Calculated properties

## Yb/ZnO (10-10)
r²SCAN with HSE06 band edges results
remark: this method failed its lab check
n-type SBH: -0.13 eV
p-type SBH: 2.63 eV

## ScPt3/Si (111)
r²SCAN with HSE06 band edges results
remark: this method failed its lab check
n-type SBH: 0.77 eV
p-type SBH: 0.34 eV

## Pnma CoB(210) on Cmcm La3TaO7(100)
r²SCAN+rVV10 with HSE06 band edges results
remark: this method failed a lab check: a barrier's change between two metals on one substrate
n-type SBH: 2.73 eV
p-type SBH: 2.19 eV

## Y2C/β-Ga2O3 (001)
r²SCAN with HSE06 band edges results
remark: this method failed its lab check
n-type SBH: 0.22 eV
p-type SBH: 3.97 eV

## Pm-3m Ti3InN(100) on Fm-3m SrO(100)
r²SCAN+rVV10 with HSE06 band edges results
remark: this method failed a lab check: a barrier's change between two metals on one substrate
n-type SBH: 0.30 eV
p-type SBH: 4.48 eV

## CoSi2/GaAs (001)
r²SCAN with HSE06 band edges results
remark: this method failed a lab check: a barrier's change between two contacts on one III–V crystal; this method failed a lab check: a barrier's change between two nitrides or other such compounds on Si or Ge
n-type SBH: 0.64 eV
p-type SBH: 0.59 eV

## Ga substituting for Si at the PtSi(001)/Si(001) interface, incorporated dose: 0.84x10^14 at/cm2
DFT-r2SCAN results
remark: the Fermi level reaches a band edge; an idealized interface; this method failed its lab check
electron Schottky barrier height: 0.74 eV
φ_B,p: 0.04 eV

## FeSn/AlN (000-1)
r²SCAN with HSE06 band edges results
remark: this method failed its lab check
n-type SBH: 3.27 eV
p-type SBH: 2.34 eV

## P63/mmc NbSe2(0001) on P3221 SiO2(10-10)
r²SCAN+rVV10 with HSE06 band edges results
remark: this method failed a lab check: a barrier's change between two metals on one substrate
n-type SBH: 3.24 eV
p-type SBH: 4.62 eV

## V5Si3/3C-SiC (001)
r²SCAN with HSE06 band edges results
remark: this method failed its lab check
n-type SBH: 0.19 eV
p-type SBH: 2.03 eV

## 1L PdSe2/Ru (10-11) interface
r²SCAN+rVV10 with HSE06 band edges results
remark: the sheet didn't stay whole; this method failed a lab check: a barrier's change between two contacts, against spectra
n-type SBH: 1.35 eV
p-type SBH: 0.895 eV

## a-Sc0.6Al0.4O0.91N0.39/4H-SiC stack
r²SCAN with hybrid band edges results
remark: a learned potential made the glass; this method failed a lab check: barrier for electrons
electron injection barrier: 0.536 eV

## HfNi2Ga/c-BN (001)
r²SCAN with HSE06 band edges results
remark: this method failed its lab check
n-type SBH: 2.98 eV
p-type SBH: 2.80 eV

## amorphous Ho0.6Hf0.4O1.7 on GaN
r²SCAN with hybrid band edges results
remark: a learned potential made the glass; this method failed a lab check: barrier for electrons; 4f levels left out
electron injection barrier: 1.693 eV

## P63/mmc Hf(10-10) on F-43m BN(110)
r²SCAN+rVV10 with HSE06 band edges results
remark: this method failed a lab check: a barrier's change between two metals on one substrate
n-type SBH: 2.98 eV
p-type SBH: 2.81 eV

## In2O3 (110) (bixbyite structure) covered by Fe (110)
r²SCAN+rVV10 with HSE06 band edges results
n-type SBH: -0.42 eV

## PtIn2 on 3C-SiC(001)
r²SCAN with HSE06 band edges results
remark: this method failed its lab check
n-type SBH: 0.66 eV
p-type SBH: 1.56 eV

## LaOCl (001) (matlockite type) covered by Cu3Au (111)
r²SCAN+rVV10 with HSE06 band edges results
n-type SBH: 2.10 eV

## hexagonal Hf5Si3 (10-10) deposited on cubic Y2O3 (110)
r²SCAN+rVV10 with HSE06 band edges results
remark: this method failed a lab check: a barrier's change between two metals on one substrate
n-type SBH: 0.74 eV
p-type SBH: 4.94 eV

## Mo3P/CdTe (001)
r²SCAN with HSE06 band edges results
remark: this method failed its lab check
n-type SBH: 0.63 eV
p-type SBH: 0.61 eV

## orthorhombic TiSi (110) deposited on cubic InP (110)
r²SCAN+rVV10 with HSE06 band edges results
remark: this method failed a lab check: a barrier's change between two metals on one substrate
n-type SBH: 0.49 eV
p-type SBH: 0.89 eV

## cubic ScAl3 (100) deposited on tetragonal Ba2ZnN2 (001)
r²SCAN+rVV10 with HSE06 band edges results
remark: this method failed a lab check: a barrier's change between two metals on one substrate
n-type SBH: 0.12 eV
p-type SBH: 1.07 eV

## hexagonal SrPd5 (11-21) deposited on orthorhombic Si2N2O (110)
r²SCAN+rVV10 with HSE06 band edges results
remark: this method failed a lab check: a barrier's change between two metals on one substrate
n-type SBH: 4.08 eV
p-type SBH: 2.57 eV

## LaS/AlN (0001)
r²SCAN with HSE06 band edges results
remark: this method failed its lab check
n-type SBH: 0.55 eV
p-type SBH: 5.06 eV